## Cl$_4$Ge$_2$H$_2$ (#14)
r2SCAN results
remark: doubtful: it includes the strain energy of another functional's geometry
E$_f$: -0.6 eV per atom

## Co$_2$HfMg (#225)
PBEsol results
E$_f$: -0.2 eV per atom

## HfN$_2$Zn (#156)
PET-OMAD-S+D3(BJ) (machine-learned potential) results
E$_f$: -1.2 eV per atom

## Ga$_4$Mn$_5$Zn (#123)
SOGGA11 results
remark: doubtful: it includes the strain energy of another functional's geometry
E$_f$: 0.0 eV per atom

## AlPd$_3$ (#221)
PBEsol results
E$_f$: -0.6 eV per atom

## AuC$_{12}$Cl$_8$N$_5$O$_3$ (#5)
rVV10 results
E$_f$: 0.0 eV per atom

## CdHg$_3$MgTe$_5$ (#160)
vdW-DF2 results
E$_f$: -0.3 eV per atom

## Co$_5$FeGa$_6$ (#71)
PBEsol results
E$_f$: -0.3 eV per atom

## TiNb2CoCu6 (P4mm)
AM05 results
E$_f$: 0.0 eV per atom

## AgInSr (#189)
PBEsol results
E$_f$: -0.4 eV per atom

## AgPd$_2$Sn (#123)
MACE-MPA-0 (machine-learned potential) results
E$_f$: -0.4 eV per atom

## GaInPSb (#17)
SCAN results
remark: doubtful: it includes the strain energy of another functional's geometry
E$_f$: -0.2 eV per atom

## URuB4 (Cmmm)
PBEsol results
E$_f$: -0.6 eV per atom

## CrSiTe$_3$ (#148)
LDA results
remark: doubtful: it includes the strain energy of another functional's geometry
E$_f$: 0.0 eV per atom

## Ni$_9$Si$_2$Zn (#123)
r2SCAN results
remark: doubtful: it includes the strain energy of another functional's geometry
E$_f$: -0.3 eV per atom

## In$_4$SbSe$_3$ (#139)
r2SCAN results
E$_f$: -0.5 eV per atom

## CdInSbSe (#160)
LDA results
remark: doubtful: it includes the strain energy of another functional's geometry
E$_f$: -0.3 eV per atom

## Cl$_2$OSSr$_2$ (#5)
r2SCAN+D3(BJ) results
E$_f$: -2.4 eV per atom

## Au$_3$Cu$_3$P$_2$S$_8$ (#1)
r2SCAN results
E$_f$: -0.2 eV per atom

## Fe$_5$Pt$_2$Rh (#156)
MACE-MPA-0 (machine-learned potential) results
E$_f$: 0.0 eV per atom

## Co$_2$NbSn (#225)
RPA@PBEsol results
remark: doubtful: it includes the strain energy of another functional's geometry
E$_f$: -0.2 eV per atom

## Ca$_3$STe$_2$ (#164)
HSE06 results
E$_f$: -2.0 eV per atom

## Al$_2$Se$_4$Te (#12)
SCAN results
remark: doubtful: it includes the strain energy of another functional's geometry
E$_f$: -0.7 eV per atom

## HfNbSnTi (#99)
PBEsol results
E$_f$: -0.3 eV per atom

## BaAgCuAs2 (P4/nmm)
PBEsol results
E$_f$: -0.6 eV per atom

## CaIn$_6$Sc (#123)
TPSS results
remark: doubtful: it includes the strain energy of another functional's geometry
E$_f$: -0.3 eV per atom

## C$_6$H$_{18}$Si$_2$Te (#15)
SG4 results
remark: doubtful: it includes the strain energy of another functional's geometry
E$_f$: -0.2 eV per atom

## Ni2BiSbAs2 (P21)
PET-OMat-S (machine-learned potential) results
E$_f$: -0.1 eV per atom

## Ba$_2$MoO$_6$Sr (#225)
MS-PBEl results
E$_f$: -2.6 eV per atom

## Co$_8$IrRh (#156)
r2SCAN results
remark: doubtful: it includes the strain energy of another functional's geometry
E$_f$: 0.0 eV per atom

## NSr (#12)
optPBE-vdW results
remark: doubtful: it includes the strain energy of another functional's geometry
E$_f$: -0.7 eV per atom

## Ag$_6$Rh (#139)
r2SCAN results
remark: doubtful: it includes the strain energy of another functional's geometry
E$_f$: 0.1 eV per atom